Q: What does PBE0-D3(BJ)/SMD//B3LYP-D4 with no outer waters and a literature proton hydration energy give for the loss of H⁺ from [Ru(C2H3O2)2(H2O)4]⁺ to give [Ru(C2H3O2)2(OH)(H2O)3] in water (ligand, in any protonation state: acetate) (remark: the same calculation in ωB97M-V/SMD missed its lab check; the method's mean absolute error on like measurements is 4.1 log units)?
A: The pKa at 25 °C is 1.6.

Q: What does PBEsol on r²SCAN geometries give for an extra Au atom in organosilicate glass (SiCOH) with one methyl group to each Si (charge -1, Fermi level at mid-gap, mean over cells' lowest sites) (remark: not checked against measurements; the glass is a bond-switching model)?
A: The solution energy (against bulk Au) is 3.03 eV and the solution energy (against a free Au atom) is -0.70 eV.

Q: What does DFT-PBEsol give for Ca and Hf co-doped wurtzite AlN (8.33% and 8.33% of cation sites, respectively) ((0001) epitaxial film, -2% biaxial strain, alloy modeled by one Al40Ca4Hf4N48 SQS, polarization reversal of 48 formula units along the lowest path found without constraints) (remark: not checked against measurements)?
A: The switching barrier is 77.1 meV per formula unit.

Task: estimate the rev-vdW-DF2 result for the band of the bend of NH bonded to two Si (the 3rd highest in wavenumber of 3 such; one mode per cell) at the reacting site after the step N-H* + SiMe3Cl → N-SiMe2Cl* + CH4 on β-Si3N4(0001) with 6.0 NH2/nm² and 6.0 NH/nm² (supercell cross-section 1.5 nm²) (remark: not checked against measurements; the product may have lower forms).
Answer: infrared intensity (per cell, field normal to the surface) 0.6 km/mol

Task: estimate the TASK on r²SCAN geometries result for R3m InGaZnO4 with 11.1% of the In atoms replaced by Sc (1.4×10²¹ cm⁻³) (crystalline, Ga and Zn in distinct layers, ordered neutral dopants, lattice constants fixed at pristine r2SCAN values, SOC neglected) (remark: not checked against measurements).
Answer: mean energy of the Sc d level in the conduction band (above the valence band edge) 5.56 eV, bottom of the Sc d level in the conduction band (above the valence band edge) 5.23 eV, top of the Sc d level in the conduction band (above the valence band edge) 6.02 eV, filling of the Sc d level in the conduction band 0.0 % and share on Sc of the Sc d level in the conduction band 71 %

Task: estimate the HISS result for an O DB back-bonded to one Si near SiO2/Si(001), structure model 3 (5.3 Å into the amorphous SiO2 from interface 1, total charge 0, reaction: O-H + H′2 → O-H′ + HH′) (remark: one path at one site in one model; the same calculation in HSE06 missed its lab check).
Answer: forward barrier 3.03 eV

Q: What does r²SCAN-D4//ωB97X-D3(BJ) give for the gas-phase ligand exchange WH3F3 + AlH3 → WH4F2 + AlH2F (remark: not checked against measurements)?
A: The reaction enthalpy at 298 K is -59.9 kJ/mol.

Q: What does transition-state theory on RPBE//r²SCAN+rVV10 give for the ligand transfer F* + SiHCl(CH3)2 → H* + SiFCl(CH3)2, which hands H to a top Si atom (originally bonded to 3 O and 1 F) on (101) surface of α-cristobalite SiO2 with 4.9 F/nm² (1.63 nm^2 surface supercell) (remark: r2SCAN+rVV10 missed its lab check on barriers)?
A: The log10 of the rate of crossing the barrier in s⁻¹ (from the gas at 1 Torr, per free site, 150 °C) is -24.2, the log10 of the rate of crossing the barrier in s⁻¹ (from the gas at 1 Torr, per free site, 250 °C) is -19.5 and the log10 of the rate of crossing the barrier in s⁻¹ (from the gas at 1 Torr, per free site, 350 °C) is -16.3.

Task: estimate the rev-vdW-DF2 result for atomic H adsorbed on Ni/Si-terminated NiSi(111) precovered with 1.3 (EtCp) per nm² (cell cross-section 1.54 nm^2) (remark: this method missed its lab check on clean surfaces; the clean surface's cell may differ in width).
Answer: change in adsorption energy from the clean surface (positive if weaker) -0.01 eV

Q: What does HSE06 (partly with r²SCAN force constants) + T-matrix give for a P substitutional on Ga (PGa) in ZB gallium monoarsenide (uncharged) (remark: not checked against measurements; from a small supercell, whose images affect the defect strongly; the force constants are rough)?
A: The lowest resonant phonon-scattering frequency (sharp or broad, from the scattering phase shifts) is 1.4 THz.

Q: What does optB88-vdW//rev-vdW-DF2 give for Al(CH3)2 on the Al/Sc-terminated (111) facet of Al3Sc after preadsorption of 3.0 Cp rings per nm² (cell cross-section 2.03 nm^2) (remark: the same calculation in rev-vdW-DF2 missed its lab check on clean surfaces; the surface itself rearranges; may include a further rebuilding of the surface)?
A: The formation energy (against Al(s), CH4(g) and H2(g)) is 0.36 eV.

Task: estimate the PBEsol on r²SCAN+rVV10 geometries result for an orthorhombic (Pca2_1) HfO2(001) ferroelectric capacitor with W(110) electrodes at zero bias (8 cation planes thick, bcc W strained to fit the film, abrupt single-domain model, polarization counted from cubic fluorite, with 1/2 H added for each outermost cation at its top interface, polarized away from the top interface) (remark: the same calculation in HSE06 missed its lab check).
Answer: electron barrier (interface that the polarization points away from) 1.72 eV, electron barrier (interface that the polarization points toward) 2.02 eV, hole barrier (interface that the polarization points away from) 2.67 eV and hole barrier (interface that the polarization points toward) 2.37 eV